First-principles data

| Compound | Space group | Case | Functional | Remark | Density of states N(E) averaged over approximately EF ± 0.2 eV [states/eV per atom] |
|---|---|---|---|---|---|
| TiPtSe2Te2 | P3m1 | sheet, 2 layers | PBE | - | 0.373 |
| φ-AgIn2(101) surface | I4/mcm | film 8.7 angstroms in thickness | revPBE | doubtful | 0.327 |